| crystal | case | functional | remark | result |
|---|---|---|---|---|
| gallium at the Mo(110)//bcc Ta(110) coincidence interphase boundary | substitution at the most open Mo site, coverage one solute per 0.63 nm², 9:8 surface-cell coincidence, twist 19.5°, Ta strained 1.1%/1.1% | r2SCAN meta-GGA | not checked against measurements; an idealized interface, with no sites tried inside the Ta; an atom of the conductor has entered the other material | segregation energy relative to a substitutional site in bulk Mo (negative = favorable segregation) -0.46 eV |
| Ar at the Σ5 symmetric tilt grain boundary with [001] tilt axis and (310) GB plane in bcc Mo | solute coverage of one atom per 0.78 nm² | r2SCAN meta-GGA | this method missed its lab check | segregation energy at the preferred site with respect to the substitutional position in bulk Mo (negative = exothermic) -1.83 eV |
| Ti at the coincidence interface of Mo(110) with Ti(0001) | one solute atom per 1.05 nm², matched at 15:14 surface cells, rotated by 0.4°, Ti strained by 1.4% and -0.6% | r2SCAN meta-GGA | not checked against measurements; an idealized interface, with no sites tried inside the Ti; the partner has distorted; a lower, rearranged form isn't counted | segregation energy at the preferred site with respect to the substitutional position in bulk Mo (negative = exothermic) 0.18 eV |
| argon at the coincidence-lattice interface of molybdenum (110) with the aluminum-terminated (0001) face of α-phase Al<sub>2</sub>O<sub>3</sub> | most stable interstitial configuration, interfacial area of 0.77 nm² per solute, 11:4 surface-cell matching, rotated 7.1°, strains of 2.4% and -3.9% applied to Al<sub>2</sub>O<sub>3</sub> | r2SCAN meta-GGA | not checked against measurements; an idealized interface, with no sites tried inside the Al2O3; the cell's two interfaces act on each other across the thin layer; an atom of the other material was displaced | segregation energy relative to a substitutional site in bulk Mo (negative = favorable segregation) -4.92 eV |
| P at the coincidence interface of Mo(110) with two sheets of graphene | area per solute 1.12 nm², commensurate at 16:22 surface cells, twist angle of 6.2°, in-plane strains of -0.1% and -2.6% in the graphene | rev-vdW-DF2 | not checked against measurements; an idealized interface, with no sites tried inside the graphene | segregation energy at the preferred site with respect to the substitutional position in bulk Mo (negative = exothermic) -1.75 eV |
| Au at the Mo(110)/TiN(111) coincidence interface with N-terminated TiN | Γ = 1/0.98 atoms/nm², 14:13 interface supercell, twisted by 0.8°, TiN lattice strained 0.2% and -2.7% | DFT (PBEsol) | not checked against measurements; an idealized interface, with no sites tried inside the TiN | segregation energy at the preferred site with respect to the substitutional position in bulk Mo (negative = exothermic) -0.84 eV |
| Sb at the coincidence boundary between Mo (110) and Ru (0001) | interfacial solute density of one atom per 1.05 nm², 15:16 surface cells in coincidence at 24.7°, ruthenium layer strained by 3% and 0.9% | RPBE | not checked against measurements; an idealized interface, with no sites tried inside the Ru | segregation energy at the preferred site with respect to the substitutional position in bulk Mo (negative = exothermic) -0.56 eV |